First-principles data

Calculations on a sheet of 3R-MoSSe (R3m) (4 layers) with optB86b-vdW (remark: doubtful) yield a WF of 5.9 eV.